Simulation summary

(10-10) slab in vacuum with 6 cation layers cleaved from bulk wurtzite AlN (space group P6_3mc), 2×1 cell, with 2 HCl taken up on each face per 31 Å² cell by r2SCAN+rVV10 (remark: not checked against measurements) → effective CN in cation plane 1, numbered from the surface inward and averaged over both faces 3.9, effective CN in cation plane 2, numbered from the surface inward and averaged over both faces 4.0, effective CN in cation plane 3, numbered from the surface inward and averaged over both faces 4.0